DFT results

Compound & Symmetry & Functional & CBM effective mass [m₀] \\
\hline
HgMg₃S₄ & R3m, #160 & HLE16 & 0.39 \\